According to DFT-PBEsol, La3MgN [P4/mmm] has a ΔH_f of -0.61 eV per atom.
At the hybrid DFT (HSE06) level, SrO2 [Immm] shows a longest Sr–X distance (X = first-shell neighbor) of 2.576 Å.
According to PET-MAD-S 1.6 (machine-learned potential), Cu2AgZn [P4mm] has a single-crystal elastic constant C44 of 67.63 GPa, a Poisson's ratio from the Hill-averaged bulk and shear moduli of 0.362, a polycrystalline longitudinal sound velocity of 4.065 km s⁻¹, an aggregate shear-wave velocity V_S of 1.889 km s⁻¹ and a θ_D from elastic constants of 266.2 K.
According to DFT-PBEsol, In4As2PSb [I-4] (remark: without LO-TO splitting) has a highest Γ-point phonon frequency of 293 cm^-1.
According to PET-OMat-S+D3(BJ) (machine-learned potential), zinc-blende BeS [F-43m] (-2% uniaxial strain along [110]) has an average lattice thermal conductivity at 300 K of 230.8 W m⁻¹ K⁻¹ and an average κ_L at 300 K (isotopically pure) of 258.0 W m⁻¹ K⁻¹.
At the HSE12 level, Zr2TaRu6In3 [Cmmm] shows an average volume per atom of 16.3 Å3/atom.
According to DFT (r2SCAN), KLu2FeS6 [R-3] has an average volume per atom of 24.1 Å3/atom.
At the AM05 level, Ti2VAl2 [Amm2] shows a DOS near E_F (about ±0.2 eV) of 0.927 states/eV per atom.
According to r²SCAN+SOC, LiZr3 [P6_3/mmc] (remark: doubtful: the average over energy may be far from the value at the Fermi level itself, and can even change the other way) has a DOS near E_F (about ±0.2 eV) of 1.218 states/eV per atom.
According to DFT-PBEsol, Cu2InGaSeS3 [Cm] has an aggregate shear-wave velocity V_S of 2.448 km s⁻¹ and a θ_D from elastic constants of 300.0 K.
According to DFT-PBEsol, V4Fe3W [Im-3m] has a DOS near E_F (about ±0.4 eV) of 1.135 states/eV per atom, a spin polarisation of the electronic states near the Fermi level of 34.77 %, a G_H of 95.80 GPa, a Hill Young's modulus E_H of 252.9 GPa, a maximum zone-centre vibrational frequency of the computational cell of 328.6 cm^-1 and a maximum spin magnetic moment on a single atom of 0.828 Bohr magnetons.
At the DFT (LDA) level, SrHgF4 [P4/mmm] shows an average volume per atom of 14.3 Å3/atom.